Si0.5Ge0.5(100), with OH on each dimer's Si and H on its Ge, on alternate sides of the row, inhibitor layer of butanethiol (bound by BuSH → C4H9S* + H*, opening a bond of the surface), 1.22 nm² cell, 0.8 molecules per nm²; r²SCAN+rVV10 (remark: this layer may not form); HOMO level of the slab relative to vacuum: -4.48 eV; LUMO energy of the slab relative to the vacuum level: -2.91 eV
amorphous HfO₂ with 6.7 OH per 100 Å² of surface, full inhibitor layer of dichlorodimethylsilane (bound by SiMe2Cl2 + H* → SiC2H6Cl* + HCl), 1.19 nm² surface unit cell, packing density 3.3 molecules/nm²; r²SCAN+rVV10 (remark: one patch of a glass that a learned potential made); HOMO level of the slab relative to vacuum: -6.20 eV; LUMO energy of the slab relative to the vacuum level: -1.84 eV